First-principles data

We ran harmonic transition-state theory on optB88-vdW//rev-vdW-DF2 on the surface step TiI4* + H* ⟶ TiI3* + HI* on Al3Ti(110) terminated by Al (remark: the same calculation in rev-vdW-DF2 missed its lab check on barriers; probably too high; only an estimate, as no saddle converged) and found that its 200 °C forward rate constant per site at unit coverages, log10(k/s⁻¹) is -3.1, its 300 °C forward rate constant per site at unit coverages, log10(k/s⁻¹) is 0.1, its 400 °C forward rate constant per site at unit coverages, log10(k/s⁻¹) is 2.4 and its log10(k$_{rev}$/s⁻¹) at 300 °C, per site at unit coverages is 10.3.
We ran r2SCAN on a Ga atom (bonded to 5 O; 3.49 Å from the defect) at interstitial H (charge -1; as H on metal; nearest metals In at 1.8 Å, In at 1.9 Å, Ga at 2.7 Å, Ga at 3.2 Å and In at 3.4 Å) in amorphous oxide with a metal composition of In:Ga:Zn = 2:2:1 (remark: such values missed their lab check; a learned potential made the glass; usually not the lowest form at this charge) and found that its ⁷¹Ga quadrupole coupling constant (C_Q) is 17.4 MHz and its quadrupolar asymmetry is 0.73.
We ran detailed balance with unit sticking on optB88-vdW//rev-vdW-DF2 on AlF/Rh(211) (remark: the same calculation in rev-vdW-DF2 missed its lab check on binding energies) and found that its log10 of the rate constant for desorption in s⁻¹ at 200 °C is -23.3, its log10 of the rate constant for desorption in s⁻¹ at 300 °C is -16.5 and its log10 of the rate constant for desorption in s⁻¹ at 400 °C is -11.8.
We ran r2SCAN on an O atom (neighbours Ga at 1.84 Å (which has 4 O), In at 2.04 Å (4 O), Zn at 2.05 Å (4 O); 2.81 Å from the defect) at an O vacancy (charge +1; the missing O was bonded to 3 In; nearest metals In at 2.1 Å, In at 2.2 Å, In at 2.3 Å, Zn at 2.9 Å and Ga at 3.4 Å) in melt-quenched amorphous InGaZnO$_{4}$ (quench rate 3 K/ps) (remark: a learned potential made the glass; this form is never the stable one in HSE06) and found that its s-projected atomic spin population (PAW sphere) is 0.006 electrons and its n$_{p}$↑ − n$_{p}$↓ within the atomic PAW sphere is 0.046 electrons.